{"compound": "Mn2CoAl", "space_group": "#216", "system": "+3% biaxial strain in the (110) plane, other dimensions held", "method": "r²SCAN", "remark": "doubtful: the run may have ended in a false, metastable or unconverged electronic or spin state", "lowest Γ-point phonon frequency excluding acoustic modes (imaginary reported as negative) [cm^-1]": 132.7}
{"compound": "CdHgSSe", "space_group": "P3m1", "method": "LDA", "lowest Γ-point phonon frequency excluding acoustic modes (imaginary reported as negative) [cm^-1]": 18.15}
{"compound": "L12 FePd3", "system": "at 7.5 GPa", "method": "r²SCAN", "lowest Γ-point phonon frequency excluding acoustic modes (imaginary reported as negative) [cm^-1]": 143.0}
{"compound": "ZrTi2Al4", "space_group": "I4/mmm", "method": "PBEsol", "lowest Γ-point phonon frequency excluding acoustic modes (imaginary reported as negative) [cm^-1]": 126.3, "basal-plane resistivity due to electron-phonon scattering at 300 K [μΩ·cm]": 44.95, "phonon-limited electrical resistivity ρc at 300 K [μΩ·cm]": 20.90, "e-ph coupling constant": 0.379, "electron mean free path at 300 K [nm]": 4.312}
{"compound": "germanium diselenide", "space_group": "#122", "method": "PBEsol", "lowest Γ-point phonon frequency excluding acoustic modes (imaginary reported as negative) [cm^-1]": 46.59, "average high-frequency dielectric constant": 8.172, "isotropically averaged refractive index n(λ → ∞)": 2.859, "linear birefringence (e-ray index minus o-ray index)": 0.099, "measured": "GeSe2 (phase not stated): refractive index 2.65 (at 589 nm, least principal value)"}
{"compound": "Ba3LaO4", "space_group": "#12", "system": "-4.5% biaxial strain in the (001) plane", "method": "PBEsol", "lowest Γ-point phonon frequency excluding acoustic modes (imaginary reported as negative) [cm^-1]": 81.72}
{"compound": "TaCu2Al", "space_group": "#123", "method": "PBEsol", "lowest Γ-point phonon frequency excluding acoustic modes (imaginary reported as negative) [cm^-1]": 133.8}
{"compound": "Ga3Al3TeSe2S3", "space_group": "#157", "system": "+2% biaxial strain in the (0001) plane", "method": "rVV10", "lowest Γ-point phonon frequency excluding acoustic modes (imaginary reported as negative) [cm^-1]": 68.00}